Calculated properties

With rev-vdW-DF2//r2SCAN+rVV10, we obtain for the reaction Ru(tmm)(CO)3 → Ru(tmm)(CO)2* + CO* (Ru(tmm)(CO)3 = tricarbonyl(trimethylenemethane)ruthenium) at a full inhibitor layer of isopropanol (bound by iPrOH → C3H7O* + ½ H2; 5.0 per nm²) on clean (100) surface of TiN (1.78 nm² cell) (remark: not checked against measurements; its electronic state is in doubt) a transition-state energy relative to the adsorbed state of 2.41 eV.